Simulation summary

| Crystal | Space group | System | Theory | Remark | Result |
|---|---|---|---|---|---|
| net deposition reaction Ni(PF3)4 (g) + 2 SiH3N(CH3)2 (g) -> NiSi2 (s) + 4 PF3 (g) + 2 CH3NCH2 (g) + 4 H2 (g) | - | - | ωB97M-V with measured sublimation enthalpies and rev-vdW-DF2's formation energy of the solid | this method missed its lab check | enthalpy of reaction at 298 K 2.51 eV |
| LaZn2Al2 | #139 | at the r2SCAN equilibrium geometry | PBEsol | - | Fermi velocity averaged over the Fermi surface 7.50 ×10⁵ m/s |
| methylated amorphous SiO2 (a model of SiOCH), with 2.8 Si-CH3 and 1.4 OH per nm² | - | reaction [C4H12NSi]* + Ru(acac)2(CO)2 → [C4H12NSi]Ru(acac)2(CO)* + CO (Ru(acac)2(CO)2 = bis(acetylacetonato)dicarbonylruthenium) at a full inhibitor layer of bis(dimethylamino)dimethylsilane (bound by SiMe2(NMe2)2 + H* → SiC4H12N* + C2H7N; 0.7 per nm²), 1.45 nm² cell, gas at 10 Pa | transition-state theory on r2SCAN+rVV10 | not checked against measurements; one patch of a glass that a learned potential made; the slab may have a lower form; with estimated vibrations | log10 of the pre-exponential factor for the reaction from the adsorbed state in s⁻¹ at 250 °C 11.7; log10(k/s⁻¹) from the adsorbed state at 250 °C -9.7 |
| dissociation of gaseous Fe(CO)2(NO) into Fe(CO)2 and NO | - | - | PBE0-D3(BJ)//ωB97X-D3(BJ) | not checked against measurements; the double hybrid and the other functionals disagree | D_0 2.22 eV |
| hydrogenated amorphous silicon, with 10% H (modelled as H12Si108) | - | reaction Si-H + H2 → Si-H + H2 of one molecule with one Si-H bond, lowest found in a search over such bonds | r2SCAN on r2SCAN+rVV10 geometries | barely checked against measurements; a learned potential made the glass; some cells of the glass have a lower form; probably about 0.2 eV too low, to judge by coupled cluster on molecules; a higher saddle may lie on the way | TS energy (relative to the isolated molecule and bare glass) 2.00 eV |
| BPSG oxide with atomic ratios B/Si = 3/14 and P/Si = 2/14 (simulation cell Si28B6P4O75) | - | one CH4 molecule | transition-state theory on PBE0-D3(BJ) on r2SCAN+rVV10 geometries | not checked against measurements; the glass is a bond-switching model; uncertain by an order of magnitude or more; a real film may be far more permeable; in some cells counted from a lower form of the glass, or the gas only turns or shifts at the saddle | common logarithm of the infinite-dilution permeability in mol m⁻¹ s⁻¹ Pa⁻¹ at T = 25 °C (median of 5 supercells) -39.2; common logarithm of the infinite-dilution permeability in mol m⁻¹ s⁻¹ Pa⁻¹ at T = 200 °C (median of 5 supercells) -30.3; common logarithm of the infinite-dilution permeability in mol m⁻¹ s⁻¹ Pa⁻¹ at T = 400 °C (median of 5 supercells) -25.7; common logarithm of the infinite-dilution permeability in mol m⁻¹ s⁻¹ Pa⁻¹ at T = 900 °C (median of 5 supercells) -20.9 |
| amorphous As2Se3 | - | reaction As-As + H2O → As-OH + H-As of one molecule with one As-As bond, at one 2.55 Å bond picked as typical, with the attacked As bonded to 2 Se and 1 As, and the leaving As to 2 Se and 1 As at angles of 101° and 103° to the bond, in the product | r2SCAN+rVV10 | a learned potential made the glass; the attacked bond doesn't fully break | distance between the attacked and leaving As atoms 2.67 Å; As–O_mol distance at the attacked As 1.82 Å; distance between the O of the molecule and the transferred H 3.18 Å; r(leaving As···transferred H) 1.53 Å |
| gas-phase cleavage of the parent ion CHBr⁺ into the fragment ion CH⁺ and atomic Br | - | - | ωB97M-V//ωB97X-D3(BJ) | not checked against measurements | energy change on dissociation at 0 K 4.98 eV |
| one F atom replacing one O atom in amorphous In-Ga-Zn oxide (In:Ga:Zn atomic ratio 5:1:6) | - | oxygen position formerly bound to gallium (1.84 Å) and indium (2.06, 2.16 Å), electron chemical potential at the CBM, atomic references ½F2 and ½O2 | HSE06 | a learned potential made the glass; not checked against measurements; one site in one model; includes a lasting rearrangement of the glass | formation energy of the defect in the +1 charge state -0.92 eV; formation energy of the defect in the -1 charge state 0.74 eV |
| pristine Ru(0001) | - | reaction HfCp(NMe2)3 → Hf(C5H5)(NMe2)2* + NMe2* (HfCp(NMe2)3 = (cyclopentadienyl)tris(dimethylamido)hafnium) at a full inhibitor layer of ethanol (bound by EtOH → C2H5O* + ½ H2; 5.7 per nm²), 1.57 nm² supercell | optB88-vdW//r2SCAN+rVV10 | not checked against measurements; an unconfirmed saddle; includes a rearrangement of the surface; the inhibitors move aside, over an unknown barrier | apparent activation energy relative to the separated reactants 1.00 eV; activation barrier relative to the adsorbed state 1.82 eV; shift of the transition-state energy by the inhibitor, inhibited less uninhibited surface, each at its best site 2.70 eV |
| dissociation of WH2F2 into WHF2 and H in the gas phase | - | - | B2GP-PLYP-D3(BJ)//ωB97X-D3(BJ) | not checked against measurements; a ground state's spin is unsure | D_0 2.93 eV |
| In adatom on free-standing O-doped 1H-WSe2 monolayer (one upper-face Se replaced by O) | - | - | RPBE on r2SCAN+rVV10 geometries | not checked against measurements | penetration barrier from above, relative to the landing site 5.96 eV; activation energy for passing through the sheet from below, starting from the landing site 5.70 eV |
| gaseous SiPhF2⁻ | - | singlet, anion of: difluoro(phenyl)silicon | ωB97X-D3(BJ) | - | zero-point vibrational energy 2.601 eV |
| solid Hf(hmds)2Cl2 | - | molecular crystal, space group P212121, 4 formula units per primitive cell, hypothetical packing copied from the Ti analogue | rev-vdW-DF2 | the real compound may be bridged, and far less volatile | average hafnium–chlorine bond length 2.360 Å; average hafnium–nitrogen bond length 2.019 Å; smallest intermolecular Cl–H separation 2.84 Å; smallest intermolecular C–H separation 2.79 Å; shortest intermolecular H···H distance 2.26 Å |
| amorphous Si3N4 with 4.3 NH2 and 4.3 NH per nm² | - | reaction CF3C2H4SH → C3H4F3S* + H* (by S-H scission, opening one of the surface's Si-N bonds), 1.16 nm² cell, gas at 10 Pa | transition-state theory on HSE06-D3(BJ)//r2SCAN+rVV10 | r2SCAN+rVV10 missed its lab check on sticking probabilities; its edge-sharing tetrahedra may be unusually reactive; one patch of a glass that a learned potential made; the slab has a lower form; with estimated vibrations | log10(k/s⁻¹) from the adsorbed state at 250 °C 4.2 |
| TiCl4 on SH/H-terminated Ge(100)-(2×1), one of each per dimer, with the SH groups all on one side of the dimer row | - | not dissociated, surface concentration 0.78E14 cm-2 | RPBE-D3//r2SCAN+rVV10 | not checked against measurements | adsorption energy, defined as E(adsorbate/surface) − E(surface) − E(free adsorbate) -0.36 eV |